Computed values

clean Co(0001), ordered monolayer of the thiol C8H18S (R-SH → RS* + ½ H2, R = octyl), areal density 3.81 nm⁻², 1-molecule supercell | BEEF-vdW on rev-vdW-DF2 geometries (remark: not checked against measurements; uncertain by about 0.2 μB) | adsorption-induced change in the spin magnetic moment of the ferromagnetic slab: -0.5 μB per molecule